Relaxed structures from a DFT study of the reaction OH* + MeOH → OMe* + H2O (surface group's replacement) on hydroxylated β-Ga2O3(010), with 5.8 terminal OH and 5.8 bridging OH per nm²

They can include metastable forms and reference structures, such as a clean host or a free molecule. Learned potentials proposed many of the starting structures, and made any amorphous part.

A slab (CGa48H36O89), relaxed in r2SCAN+rVV10 with the first 64 atoms held:
174
Lattice="11.595 0 0 -2.9132 11.8541 0 0 0 27.5" pbc="T T F"
H 0.086 2.013 6
H 5.876 2.017 6.003
H 3.481 5.823 6.08
H 9.279 5.826 6.08
H 0.776 6.104 6.14
H 6.575 6.106 6.142
H 3.143 9.469 6.338
H 8.938 9.467 6.337
O 2.661 6.245 6.365
O 8.458 6.245 6.366
O -0.102 5.953 6.536
O 5.697 5.956 6.537
O 2.764 10.25 6.752
O 8.56 10.249 6.751
O -0.211 1.915 6.909
O 5.583 1.913 6.912
H -0.789 7.461 7.334
H 5.008 7.463 7.335
H 4.661 0.448 7.402
H 10.461 0.448 7.402
H -1.98 11.414 7.382
H 3.818 11.414 7.382
H 4.384 3.201 7.571
H 10.173 3.206 7.567
Ga 0.117 4.928 8.009
Ga 5.914 4.929 8.009
Ga 2.827 6.977 7.999
Ga 8.624 6.977 8
O 1.466 0.061 8.066
O 7.263 0.061 8.067
O -1.32 7.886 8.054
O 4.477 7.888 8.054
O 1.3 11.826 8.139
O 7.098 11.827 8.137
O 1.547 3.789 8.156
O 7.344 3.789 8.156
O 4.306 3.982 8.152
O 10.102 3.982 8.155
O 1.374 8.075 8.207
O 7.172 8.075 8.207
Ga 1.709 9.922 8.244
Ga 7.506 9.922 8.243
Ga 1.116 1.959 8.26
Ga 6.912 1.959 8.261
Ga 2.921 4.041 9.534
Ga 8.717 4.042 9.535
Ga 4.236 1.048 9.645
Ga 10.034 1.049 9.644
O 2.686 2.036 9.598
O 8.483 2.036 9.598
O 0.06 5.902 9.586
O 5.857 5.903 9.587
O 2.857 5.961 9.554
O 8.654 5.961 9.555
Ga -0.029 7.827 9.558
Ga 5.768 7.827 9.558
O 0.17 9.835 9.603
O 5.967 9.835 9.604
Ga -1.381 10.825 9.586
Ga 4.416 10.825 9.586
O 2.834 9.941 9.747
O 8.632 9.941 9.747
O 0.026 1.931 9.768
O 5.823 1.93 9.769
O 4.149 3.981 11.048
O 9.95 3.975 11.045
O -1.29 7.883 11.042
O 1.541 3.849 11.132
O 7.34 3.851 11.127
Ga -0.036 4.838 11.068
Ga 5.762 4.842 11.071
Ga 2.903 7 11.077
Ga 8.694 7.01 11.067
O 4.51 7.877 11.052
O 1.334 8.014 11.141
O 7.127 8.015 11.144
O 4.277 0.045 11.187
O 10.07 0.045 11.183
Ga 1.331 1.867 11.217
Ga 7.125 1.87 11.216
Ga 1.552 9.991 11.214
Ga 7.345 9.987 11.211
O -1.401 11.811 11.159
O 4.392 11.815 11.157
Ga 2.98 4.045 12.561
Ga 8.777 4.043 12.554
O 0.048 5.904 12.57
O 5.857 5.899 12.574
O 2.821 5.964 12.6
O 8.626 5.96 12.582
Ga -0.117 7.819 12.564
Ga 5.664 7.816 12.601
O 5.884 9.803 12.64
Ga 4.35 1.067 12.727
Ga 10.145 1.07 12.717
O 0.17 1.919 12.737
O 5.959 1.936 12.732
O 2.77 2.055 12.655
O 8.567 2.062 12.652
O 0.093 9.799 12.652
Ga -1.481 10.81 12.716
Ga 4.318 10.816 12.713
O 2.71 9.934 12.753
O 8.498 9.946 12.752
O 4.283 3.99 14
O 10.086 3.997 13.995
O -1.4 7.853 14.025
Ga 0.078 4.889 14.084
Ga 5.862 4.894 14.094
Ga 8.61 6.967 14.113
O 4.437 7.817 14.08
O 4.259 0.034 14.248
O 10.053 0.044 14.24
Ga 7.19 1.909 14.246
O 1.626 3.9 14.159
O 7.428 3.913 14.159
Ga 2.84 6.959 14.154
O 1.268 7.944 14.179
O 7.066 7.956 14.176
Ga 1.444 9.958 14.234
Ga 7.203 9.969 14.216
Ga 1.404 1.893 14.251
O -1.449 11.822 14.273
O 4.337 11.848 14.252
Ga 3.194 3.993 15.512
Ga 8.994 3.991 15.5
Ga -0.273 7.843 15.528
O 5.793 9.731 15.533
O 0.016 1.972 15.645
O 5.809 1.972 15.643
O 2.763 2.16 15.634
O 8.558 2.168 15.634
O 0.083 5.94 15.609
O 5.861 5.899 15.637
O 8.656 5.879 15.642
O 0.04 9.699 15.581
O 2.831 5.864 15.675
Ga 5.583 7.837 15.663
Ga 4.199 1.032 15.809
Ga 9.994 1.046 15.792
O 2.715 9.92 15.776
O 8.481 9.947 15.793
Ga -1.411 10.786 15.81
Ga 4.369 10.823 15.796
H 5.741 2.749 16.228
H -0.051 2.759 16.217
H -0.379 5.468 16.34
H 3.38 6.407 16.344
H 5.406 5.393 16.351
H 9.084 6.369 16.383
H 7.966 10.513 16.441
H 2.178 10.383 16.47
H 7.804 8.499 16.693
O 4.498 4.008 16.891
O 10.299 4.041 16.872
O -1.323 7.593 17.036
O 4.249 7.561 16.966
O 7.129 7.911 17.094
H 3.661 8.319 17.054
O 4.42 0.004 17.28
O 10.212 0.003 17.259
O 4.576 11.551 17.434
O -1.239 11.491 17.46
H -1.404 8.362 17.606
H 6.408 11.71 17.633
H 0.88 0.112 17.733
H 6.683 0.131 17.739
H 0.627 11.694 17.666
H 4.173 3.967 17.794
H 9.988 3.96 17.777
H 6.286 9.431 18.262
C 6.785 8.467 18.378
H 6.107 7.767 18.854
H 7.694 8.58 18.971

A slab (CGa48H36O89), relaxed in r2SCAN+rVV10 with the first 64 atoms held:
174
Lattice="11.595 0 0 -2.9132 11.8541 0 0 0 27.5" pbc="T T F"
H 0.086 2.013 6
H 5.876 2.017 6.003
H 3.481 5.823 6.08
H 9.279 5.826 6.08
H 0.776 6.104 6.14
H 6.575 6.106 6.142
H 3.143 9.469 6.338
H 8.938 9.467 6.337
O 2.661 6.245 6.365
O 8.458 6.245 6.366
O -0.102 5.953 6.536
O 5.697 5.956 6.537
O 2.764 10.25 6.752
O 8.56 10.249 6.751
O -0.211 1.915 6.909
O 5.583 1.913 6.912
H -0.789 7.461 7.334
H 5.008 7.463 7.335
H 4.661 0.448 7.402
H 10.461 0.448 7.402
H -1.98 11.414 7.382
H 3.818 11.414 7.382
H 4.384 3.201 7.571
H 10.173 3.206 7.567
Ga 0.117 4.928 8.009
Ga 5.914 4.929 8.009
Ga 2.827 6.977 7.999
Ga 8.624 6.977 8
O 1.466 0.061 8.066
O 7.263 0.061 8.067
O -1.32 7.886 8.054
O 4.477 7.888 8.054
O 1.3 11.826 8.139
O 7.098 11.827 8.137
O 1.547 3.789 8.156
O 7.344 3.789 8.156
O 4.306 3.982 8.152
O 10.102 3.982 8.155
O 1.374 8.075 8.207
O 7.172 8.075 8.207
Ga 1.709 9.922 8.244
Ga 7.506 9.922 8.243
Ga 1.116 1.959 8.26
Ga 6.912 1.959 8.261
Ga 2.921 4.041 9.534
Ga 8.717 4.042 9.535
Ga 4.236 1.048 9.645
Ga 10.034 1.049 9.644
O 2.686 2.036 9.598
O 8.483 2.036 9.598
O 0.06 5.902 9.586
O 5.857 5.903 9.587
O 2.857 5.961 9.554
O 8.654 5.961 9.555
Ga -0.029 7.827 9.558
Ga 5.768 7.827 9.558
O 0.17 9.835 9.603
O 5.967 9.835 9.604
Ga -1.381 10.825 9.586
Ga 4.416 10.825 9.586
O 2.834 9.941 9.747
O 8.632 9.941 9.747
O 0.026 1.931 9.768
O 5.823 1.93 9.769
O 4.149 3.982 11.049
O 9.951 3.974 11.044
O -1.29 7.883 11.04
O 7.34 3.85 11.127
O 1.541 3.85 11.133
Ga -0.036 4.839 11.069
Ga 5.762 4.842 11.072
Ga 2.903 7 11.078
Ga 8.693 7.011 11.064
O 4.51 7.875 11.054
O 1.333 8.014 11.14
O 7.126 8.013 11.142
O 4.276 0.046 11.188
O 10.07 0.046 11.183
Ga 1.33 1.868 11.218
Ga 7.125 1.869 11.217
Ga 1.553 9.991 11.214
Ga 7.343 9.987 11.21
O -1.4 11.812 11.158
O 4.391 11.814 11.157
Ga 2.98 4.048 12.562
Ga 8.777 4.043 12.55
O 0.048 5.905 12.571
O 5.856 5.896 12.576
O 2.818 5.966 12.602
O 8.624 5.959 12.578
Ga -0.116 7.821 12.56
Ga 5.662 7.814 12.604
O 5.884 9.8 12.637
Ga 4.348 1.069 12.727
Ga 10.144 1.069 12.72
O 0.168 1.92 12.737
O 5.958 1.938 12.733
O 2.77 2.061 12.658
O 8.566 2.063 12.653
O 0.093 9.799 12.652
O 8.5 9.942 12.746
Ga -1.481 10.811 12.714
Ga 4.319 10.813 12.713
O 2.711 9.931 12.752
O 4.28 3.998 14.006
O 10.088 4 13.992
O -1.405 7.85 14.018
Ga 0.075 4.898 14.09
Ga 5.863 4.898 14.1
Ga 8.603 6.97 14.104
O 4.437 7.812 14.086
O 4.259 0.035 14.247
O 10.052 0.039 14.238
Ga 7.189 1.902 14.248
O 1.62 3.905 14.167
O 7.427 3.911 14.165
Ga 2.837 6.963 14.157
O 1.261 7.944 14.178
O 7.057 7.946 14.168
Ga 1.446 9.96 14.234
Ga 7.211 9.963 14.215
Ga 1.397 1.894 14.253
O -1.445 11.824 14.269
O 4.335 11.844 14.25
Ga 3.186 3.996 15.513
Ga 8.992 3.975 15.49
Ga -0.287 7.858 15.519
O 5.797 9.728 15.526
O 0.004 1.966 15.642
O 5.803 1.974 15.641
O 2.758 2.163 15.636
O 8.561 2.156 15.633
O 8.659 5.877 15.636
O 0.067 5.955 15.62
O 0.039 9.703 15.583
O 2.823 5.869 15.68
O 5.871 5.898 15.652
Ga 5.589 7.848 15.668
O 8.497 9.919 15.749
Ga 4.193 1.032 15.808
Ga 9.99 1.018 15.804
O 2.716 9.918 15.772
Ga -1.423 10.786 15.807
Ga 4.372 10.819 15.799
H 5.74 2.749 16.227
H -0.062 2.757 16.206
H 5.382 5.393 16.346
H 9.162 6.335 16.345
H 3.373 6.412 16.349
H -0.377 5.479 16.358
H 7.969 10.4 16.441
H 2.179 10.375 16.468
O 4.491 4.018 16.895
O 10.276 4.06 16.881
H 7.965 8.215 16.878
O 4.268 7.537 16.978
O -1.402 7.641 17.006
H 3.717 8.31 17.141
O 7.073 7.952 17.168
O 4.405 0.006 17.281
O 7.313 11.844 17.274
O 4.561 11.578 17.42
O -1.257 11.478 17.462
H -1.353 8.358 17.645
H 0.84 0.054 17.746
H 6.658 0.146 17.713
H 0.61 11.697 17.664
H 6.434 11.671 17.659
H 9.978 3.839 17.767
H 4.162 3.969 17.796
H 7.509 6.047 17.902
C 7.131 7.012 18.245
H 6.11 6.901 18.604
H 7.766 7.404 19.039

A slab (CGa48H36O89), relaxed in r2SCAN+rVV10 with the first 64 atoms held:
174
Lattice="11.595 0 0 -2.9132 11.8541 0 0 0 27.5" pbc="T T F"
H 0.086 2.013 6
H 5.876 2.017 6.003
H 3.481 5.823 6.08
H 9.279 5.826 6.08
H 0.776 6.104 6.14
H 6.575 6.106 6.142
H 3.143 9.469 6.338
H 8.938 9.467 6.337
O 2.661 6.245 6.365
O 8.458 6.245 6.366
O -0.102 5.953 6.536
O 5.697 5.956 6.537
O 2.764 10.25 6.752
O 8.56 10.249 6.751
O -0.211 1.915 6.909
O 5.583 1.913 6.912
H -0.789 7.461 7.334
H 5.008 7.463 7.335
H 4.661 0.448 7.402
H 10.461 0.448 7.402
H -1.98 11.414 7.382
H 3.818 11.414 7.382
H 4.384 3.201 7.571
H 10.173 3.206 7.567
Ga 0.117 4.928 8.009
Ga 5.914 4.929 8.009
Ga 2.827 6.977 7.999
Ga 8.624 6.977 8
O 1.466 0.061 8.066
O 7.263 0.061 8.067
O -1.32 7.886 8.054
O 4.477 7.888 8.054
O 1.3 11.826 8.139
O 7.098 11.827 8.137
O 1.547 3.789 8.156
O 7.344 3.789 8.156
O 4.306 3.982 8.152
O 10.102 3.982 8.155
O 1.374 8.075 8.207
O 7.172 8.075 8.207
Ga 1.709 9.922 8.244
Ga 7.506 9.922 8.243
Ga 1.116 1.959 8.26
Ga 6.912 1.959 8.261
Ga 2.921 4.041 9.534
Ga 8.717 4.042 9.535
Ga 4.236 1.048 9.645
Ga 10.034 1.049 9.644
O 2.686 2.036 9.598
O 8.483 2.036 9.598
O 0.06 5.902 9.586
O 5.857 5.903 9.587
O 2.857 5.961 9.554
O 8.654 5.961 9.555
Ga -0.029 7.827 9.558
Ga 5.768 7.827 9.558
O 0.17 9.835 9.603
O 5.967 9.835 9.604
Ga -1.381 10.825 9.586
Ga 4.416 10.825 9.586
O 2.834 9.941 9.747
O 8.632 9.941 9.747
O 0.026 1.931 9.768
O 5.823 1.93 9.769
O 4.151 3.981 11.046
O 9.949 3.976 11.046
O -1.292 7.882 11.038
O 4.509 7.879 11.05
O 1.542 3.849 11.132
O 7.339 3.848 11.13
Ga -0.035 4.838 11.069
Ga 5.763 4.841 11.071
Ga 2.902 7.003 11.074
Ga 8.693 7.008 11.069
O 1.333 8.015 11.139
O 7.126 8.015 11.143
O 4.275 0.046 11.189
O 10.069 0.045 11.184
Ga 1.33 1.868 11.217
Ga 7.125 1.868 11.218
Ga 1.552 9.991 11.214
Ga 7.344 9.988 11.213
O -1.401 11.813 11.156
O 4.393 11.813 11.158
Ga 2.982 4.045 12.557
Ga 8.779 4.044 12.555
O 0.05 5.906 12.569
O 5.849 5.9 12.575
O 2.819 5.962 12.593
O 8.616 5.958 12.583
Ga -0.123 7.82 12.561
Ga 5.665 7.819 12.594
Ga 4.349 1.064 12.732
Ga 10.146 1.064 12.723
O 0.167 1.922 12.736
O 5.963 1.927 12.738
O 2.773 2.06 12.655
O 8.57 2.062 12.657
O 0.092 9.8 12.651
O 5.887 9.803 12.651
O 8.501 9.944 12.75
Ga -1.481 10.81 12.71
Ga 4.319 10.814 12.715
O 2.709 9.936 12.753
O 4.284 3.995 14
O 10.093 4.007 13.997
O -1.419 7.845 14.005
Ga 0.08 4.906 14.092
Ga 5.866 4.893 14.093
Ga 2.822 6.961 14.141
Ga 8.59 6.956 14.126
O 4.417 7.827 14.063
O 10.052 0.035 14.244
Ga 1.401 1.899 14.248
Ga 7.2 1.903 14.249
O 1.621 3.903 14.163
O 7.428 3.912 14.162
O 1.253 7.944 14.172
O 7.045 7.946 14.17
Ga 1.442 9.952 14.235
Ga 7.229 9.956 14.233
O 4.265 0.031 14.255
O -1.429 11.836 14.253
O 4.348 11.838 14.261
Ga 3.189 3.994 15.506
Ga 9 3.995 15.5
Ga -0.318 7.851 15.522
O 5.813 1.979 15.639
O 2.769 2.164 15.632
O 8.57 2.169 15.635
O 5.853 5.9 15.648
O 0.087 5.959 15.626
Ga 5.551 7.829 15.629
O 0.036 9.693 15.587
O 5.821 9.716 15.577
O 0.019 1.957 15.652
O 2.825 5.864 15.661
O 8.639 5.876 15.659
Ga 4.204 1.036 15.812
Ga 9.997 1.027 15.803
O 2.723 9.91 15.773
O 8.538 9.953 15.75
Ga -1.389 10.823 15.803
Ga 4.382 10.813 15.804
H 5.761 2.749 16.232
H -0.061 2.754 16.209
H 5.358 5.388 16.337
H -0.377 5.466 16.344
H 3.356 6.418 16.335
H 9.186 6.406 16.326
H 8.012 10.427 16.442
H 2.189 10.377 16.467
O 4.49 4.03 16.895
O 10.321 4.046 16.863
O 4.2 7.59 16.938
H 3.589 8.337 16.947
O -1.457 7.553 16.971
H -2.039 8.303 17.135
O 6.991 7.948 17.226
O 4.447 0.006 17.28
O 7.277 11.846 17.278
O 4.556 11.55 17.439
O -1.209 11.573 17.429
H 6.767 8.834 17.543
H 6.643 0.096 17.736
H 0.92 0.218 17.684
H 0.657 11.7 17.675
H 6.384 11.726 17.656
H 4.154 3.993 17.794
H 10.024 3.957 17.772
H 7.258 6.06 17.917
C 6.922 7.012 18.319
H 5.897 6.929 18.68
H 7.596 7.331 19.114

A slab (CGa48H36O89), relaxed in r2SCAN+rVV10 with the first 64 atoms held:
174
Lattice="11.595 0 0 -2.9132 11.8541 0 0 0 27.5" pbc="T T F"
H 0.086 2.013 6
H 5.876 2.017 6.003
H 3.481 5.823 6.08
H 9.279 5.826 6.08
H 0.776 6.104 6.14
H 6.575 6.106 6.142
H 3.143 9.469 6.338
H 8.938 9.467 6.337
O 2.661 6.245 6.366
O 8.458 6.245 6.366
O -0.102 5.953 6.536
O 5.697 5.956 6.538
O 2.764 10.25 6.752
O 8.56 10.249 6.75
O -0.211 1.915 6.909
O 5.583 1.913 6.912
H -0.789 7.461 7.334
H 5.008 7.463 7.335
H 4.661 0.448 7.402
H 10.461 0.448 7.402
H -1.98 11.414 7.382
H 3.818 11.414 7.382
H 4.384 3.201 7.571
H 10.173 3.206 7.567
Ga 0.117 4.928 8.009
Ga 5.914 4.929 8.009
Ga 2.827 6.977 7.999
Ga 8.624 6.977 8
O 1.466 0.061 8.066
O 7.262 0.062 8.067
O -1.32 7.886 8.054
O 4.476 7.888 8.054
O 1.3 11.826 8.138
O 7.098 11.827 8.137
O 1.547 3.789 8.156
O 7.344 3.789 8.156
O 4.306 3.982 8.152
O 10.102 3.982 8.155
O 1.374 8.075 8.206
O 7.172 8.075 8.206
Ga 1.709 9.922 8.244
Ga 7.506 9.922 8.244
Ga 1.116 1.959 8.26
Ga 6.912 1.959 8.261
Ga 2.921 4.041 9.534
Ga 8.717 4.042 9.535
Ga 4.236 1.048 9.644
Ga 10.034 1.049 9.644
O 2.686 2.036 9.598
O 8.483 2.036 9.598
O 0.06 5.902 9.586
O 5.857 5.903 9.587
O 2.857 5.961 9.554
O 8.654 5.961 9.554
Ga -0.03 7.827 9.558
Ga 5.768 7.827 9.558
O 0.17 9.834 9.603
O 5.967 9.835 9.604
Ga -1.381 10.825 9.586
Ga 4.416 10.825 9.586
O 2.834 9.941 9.747
O 8.632 9.941 9.747
O 0.026 1.931 9.768
O 5.823 1.93 9.769
O -1.291 7.882 11.039
O 4.503 7.88 11.04
O 7.341 3.85 11.133
O 1.539 3.85 11.133
O 4.149 3.981 11.05
O 9.943 3.982 11.06
Ga -0.04 4.841 11.074
Ga 5.765 4.836 11.07
Ga 2.895 7.005 11.067
Ga 8.697 7.003 11.071
O 1.328 8.015 11.138
O 7.126 8.009 11.137
O 10.076 0.043 11.184
O 4.273 0.052 11.191
Ga 1.328 1.872 11.221
Ga 7.13 1.873 11.216
Ga 1.547 9.996 11.211
Ga 7.347 9.988 11.211
O -1.406 11.816 11.157
O 4.399 11.814 11.155
O 8.577 2.055 12.649
Ga 2.977 4.048 12.561
Ga 8.785 4.047 12.591
O 0.037 5.9 12.58
O 5.841 5.896 12.577
O 2.807 5.964 12.586
O 8.613 5.969 12.591
Ga -0.124 7.822 12.565
Ga 5.671 7.81 12.562
O 0.094 9.81 12.644
O 5.891 9.788 12.646
Ga 4.354 1.071 12.734
Ga 10.153 1.062 12.725
O 0.168 1.932 12.743
O 5.972 1.926 12.739
O 2.774 2.066 12.66
O 2.707 9.941 12.742
O 8.509 9.92 12.741
Ga -1.482 10.809 12.709
Ga 4.324 10.804 12.703
O 4.267 4.025 14.016
O 4.386 7.84 14.021
O -1.41 7.873 14.017
O 10.044 4.023 14.062
Ga 0.042 4.888 14.103
Ga 5.875 4.873 14.091
Ga 2.789 6.972 14.12
Ga 8.612 6.967 14.13
O 1.241 7.961 14.149
O 10.08 0.007 14.23
Ga 7.236 1.886 14.235
O 1.614 3.916 14.181
O 7.434 3.911 14.159
O 7.037 7.932 14.176
Ga 7.246 9.944 14.229
Ga 1.445 9.974 14.226
O 4.278 0.049 14.265
Ga 1.407 1.896 14.259
O -1.434 11.827 14.256
O 4.369 11.815 14.251
Ga 3.163 4.008 15.515
Ga 5.503 7.845 15.526
Ga -0.29 7.863 15.526
O 5.829 2.005 15.605
O 8.61 2.114 15.588
O 2.783 2.167 15.625
Ga 8.928 3.992 15.616
O 0.108 5.973 15.609
O 0.057 9.708 15.589
O 5.843 9.694 15.591
O 0.042 1.943 15.66
O 2.831 5.924 15.664
O 5.874 5.911 15.652
O 8.674 5.946 15.682
O 2.749 9.881 15.733
O 8.549 9.891 15.743
Ga 10.032 0.997 15.792
Ga 4.228 1.06 15.825
Ga -1.395 10.807 15.804
Ga 4.396 10.804 15.801
H -0.092 2.763 16.183
H 5.976 2.697 16.265
H -0.346 5.475 16.33
H 5.261 5.456 16.289
H 3.357 6.427 16.348
H 9.219 6.462 16.348
H 2.212 10.288 16.451
H 8.013 10.305 16.462
O 10.403 4.027 16.838
O 4.378 4.113 16.958
O 4.466 7.526 17.038
O -1.329 7.551 17.039
O 7.422 4.027 17.092
H 7.03 4.911 17.161
O 4.471 0.04 17.298
O 7.304 11.837 17.28
H -1.733 8.34 17.412
H 4.079 8.318 17.422
O -1.211 11.535 17.438
O 4.5 11.564 17.433
H 0.907 0.156 17.708
H 0.68 11.724 17.687
H 6.428 11.674 17.666
H 3.618 11.848 17.717
H 10.189 3.995 17.772
H 3.96 4.331 17.796
H 7.835 2.317 18.101
C 7.426 3.299 18.331
H 6.402 3.195 18.691
H 8.037 3.809 19.08

A slab (CGa48H34O88), relaxed in r2SCAN+rVV10 with the first 64 atoms held:
171
Lattice="11.595 0 0 -2.9132 11.8541 0 0 0 27.5" pbc="T T F"
H 0.086 2.013 6
H 5.876 2.017 6.003
H 3.481 5.823 6.08
H 9.279 5.826 6.08
H 0.776 6.104 6.14
H 6.575 6.106 6.142
H 3.143 9.469 6.338
H 8.938 9.467 6.337
O 2.661 6.245 6.365
O 8.458 6.245 6.366
O -0.102 5.953 6.536
O 5.697 5.956 6.537
O 2.764 10.25 6.752
O 8.56 10.249 6.751
O -0.211 1.915 6.909
O 5.583 1.913 6.912
H -0.789 7.461 7.334
H 5.008 7.463 7.335
H 4.661 0.448 7.402
H 10.461 0.448 7.402
H -1.98 11.414 7.382
H 3.818 11.414 7.382
H 4.384 3.201 7.571
H 10.173 3.206 7.567
Ga 0.117 4.928 8.009
Ga 5.914 4.929 8.009
Ga 2.827 6.977 7.999
Ga 8.624 6.977 8
O 1.466 0.061 8.066
O 7.263 0.061 8.067
O -1.32 7.886 8.054
O 4.477 7.888 8.054
O 1.3 11.826 8.139
O 7.098 11.827 8.137
O 1.547 3.789 8.156
O 7.344 3.789 8.156
O 4.306 3.982 8.152
O 10.102 3.982 8.155
O 1.374 8.075 8.207
O 7.172 8.075 8.207
Ga 1.709 9.922 8.244
Ga 7.506 9.922 8.243
Ga 1.116 1.959 8.26
Ga 6.912 1.959 8.261
Ga 2.921 4.041 9.534
Ga 8.717 4.042 9.535
Ga 4.236 1.048 9.645
Ga 10.034 1.049 9.644
O 2.686 2.036 9.598
O 8.483 2.036 9.598
O 0.06 5.902 9.586
O 5.857 5.903 9.587
O 2.857 5.961 9.554
O 8.654 5.961 9.555
Ga -0.029 7.827 9.558
Ga 5.768 7.827 9.558
O 0.17 9.835 9.603
O 5.967 9.835 9.604
Ga -1.381 10.825 9.586
Ga 4.416 10.825 9.586
O 2.834 9.941 9.747
O 8.632 9.941 9.747
O 0.026 1.931 9.768
O 5.823 1.93 9.769
O 9.947 3.978 11.047
O -1.294 7.881 11.039
O 4.506 7.876 11.042
O 1.544 3.85 11.136
O 7.338 3.848 11.133
O 4.151 3.983 11.052
Ga -0.034 4.837 11.069
Ga 5.762 4.846 11.079
Ga 2.896 7.002 11.071
Ga 8.696 7.002 11.073
O 1.327 8.013 11.136
O 7.128 8.011 11.141
O 4.275 0.048 11.186
O 10.074 0.047 11.187
Ga 1.329 1.874 11.222
Ga 7.127 1.87 11.217
Ga 1.545 9.991 11.206
Ga 7.348 9.991 11.214
O -1.404 11.817 11.156
O 4.395 11.816 11.154
Ga 2.993 4.047 12.574
Ga 8.781 4.044 12.561
O 0.046 5.898 12.57
O 5.845 5.896 12.591
O 2.817 5.964 12.593
O 8.613 5.961 12.591
Ga -0.13 7.816 12.565
Ga 5.672 7.812 12.568
O 0.084 9.808 12.641
O 5.892 9.794 12.647
Ga 4.349 1.067 12.726
Ga 10.159 1.066 12.728
O 0.179 1.925 12.75
O 5.967 1.926 12.748
O 2.777 2.064 12.657
O 8.575 2.056 12.653
O 2.703 9.937 12.734
O 8.503 9.941 12.749
Ga -1.484 10.821 12.714
Ga 4.32 10.802 12.701
O 4.293 3.993 14.018
O 10.09 4.001 14.002
O -1.424 7.852 14.016
O 4.383 7.863 14.022
Ga 0.083 4.888 14.09
Ga 5.878 4.88 14.119
Ga 2.79 6.985 14.123
Ga 8.593 6.956 14.136
O 1.224 7.951 14.14
O 4.268 0.039 14.247
O 10.076 0.034 14.249
Ga 7.218 1.885 14.234
O 1.639 3.908 14.187
O 7.441 3.904 14.159
O 7.038 7.942 14.174
Ga 1.424 9.965 14.209
Ga 7.238 9.961 14.236
O 4.382 11.808 14.248
Ga 1.434 1.901 14.266
O -1.429 11.832 14.268
Ga 3.208 4.023 15.549
Ga 8.995 3.993 15.509
Ga 5.495 7.839 15.527
Ga -0.307 7.852 15.526
O 2.834 2.17 15.627
O 8.582 2.155 15.623
O 2.836 5.929 15.646
O 5.887 5.93 15.648
O 0.093 5.956 15.606
O 0.039 9.697 15.585
O 5.849 9.699 15.603
O 0.047 1.954 15.664
O 5.902 1.955 15.74
O 8.645 5.887 15.674
O 2.726 9.87 15.687
O 8.537 9.902 15.744
Ga 4.253 1.026 15.815
Ga 10.02 1.029 15.808
Ga -1.403 10.807 15.813
Ga 4.372 10.76 15.79
H -0.029 2.744 16.233
H 5.354 5.441 16.339
H -0.356 5.471 16.337
H 6.466 1.576 16.448
H 3.337 6.425 16.355
H 9.176 6.395 16.356
H 2.191 10.183 16.444
H 7.998 10.303 16.466
O 10.32 4.033 16.86
O 4.292 4.316 17.026
O -1.37 7.523 17.014
O 4.344 7.674 16.972
O 4.429 0.019 17.307
O 10.181 0.001 17.285
O 4.373 11.795 17.285
H 4.717 3.525 17.368
H -1.748 8.304 17.429
O -1.233 11.528 17.451
H 0.885 0.144 17.727
H 0.628 11.733 17.685
H 3.524 11.701 17.744
H 6.394 11.733 17.688
H 10.025 4.011 17.774
C 4.85 7.632 18.293
H 5.461 6.737 18.471
H 5.454 8.52 18.517
H 4.011 7.609 18.994
